Simulation summary

compound	case	theory	remark	⁶⁷Zn NMR quadrupolar coupling parameter C_Q [MHz]
InGaZnO₄ in the amorphous phase	Zn atom (bonded to 5 O at 2.05 to 2.22 Å), undefected host, quenched structure no. 6	r²SCAN with semicore states	such values missed their lab check; a learned potential made the glass	16.3